Calculated properties

formula & system & functional & remark & result \\
\hline
gaseous Al(SiCl3)Cl2 & name: dichloro(trichlorosilyl)aluminium & binary-encounter-Bethe (BEB) theory on Hartree-Fock orbitals with an ωB97M-V threshold & this method missed its lab check & peak total electron-impact ionization cross section 19.7 Å² \\
gaseous Ga(allyl)Me & name: (allyl)(methyl)gallium & binary-encounter-Bethe (BEB) theory on G0W0 levels//ωB97X-D3(BJ) & this method missed its lab check & peak total electron-impact ionization cross section 15.2 Å² \\
gaseous LaCp2(SiH3) & name: bis(cyclopentadienyl)(silyl)lanthanum & binary-encounter-Bethe (BEB) theory on G0W0 levels//ωB97X-D3(BJ) & not checked against measurements & peak total electron-impact ionization cross section 36.1 Å²; electron energy at the peak of the ionization cross section 65 eV \\
gaseous AlMe2(NH3) & name: amminedimethylaluminium & binary-encounter-Bethe (BEB) theory on Hartree-Fock orbitals with an ωB97M-V threshold & this method missed its lab check & peak total electron-impact ionization cross section 13.3 Å² \\
gaseous Al(iPr)Cl & name: chloro(isopropyl)aluminium & binary-encounter-Bethe (BEB) theory on Hartree-Fock orbitals with an ωB97M-V threshold & this method missed its lab check & peak total electron-impact ionization cross section 14.5 Å² \\
gaseous PdCl2(cod) & name: dichloro(1,5-cyclooctadiene)palladium & binary-encounter-Bethe (BEB) theory on Hartree-Fock orbitals with an ωB97M-V threshold & not checked against measurements & peak total electron-impact ionization cross section 29.1 Å²; electron energy at the peak of the ionization cross section 76 eV \\
gaseous SnF(OH)3 & name: fluorotrihydroxotin & binary-encounter-Bethe (BEB) theory on Hartree-Fock orbitals with an ωB97M-V threshold & this method missed its lab check & peak total electron-impact ionization cross section 8.78 Å² \\
gaseous SOF & name: fluorooxosulfur & binary-encounter-Bethe (BEB) theory on G0W0 levels//ωB97X-D3(BJ) & this method missed its lab check & peak total electron-impact ionization cross section 5.54 Å² \\
gaseous SnBr3I & name: tribromoiodotin & binary-encounter-Bethe (BEB) theory on Hartree-Fock orbitals with an ωB97M-V threshold & this method missed its lab check & peak total electron-impact ionization cross section 19.7 Å² \\
gaseous NH2I & name: iodoamine & binary-encounter-Bethe (BEB) theory on Hartree-Fock orbitals with an ωB97M-V threshold & this method missed its lab check & peak total electron-impact ionization cross section 7.75 Å² \\
gaseous W(iPr)F5 & name: pentafluoro(isopropyl)tungsten & binary-encounter-Bethe (BEB) theory on G0W0 levels//ωB97X-D3(BJ) & not checked against measurements & peak total electron-impact ionization cross section 18.1 Å²; electron energy at the peak of the ionization cross section 97 eV \\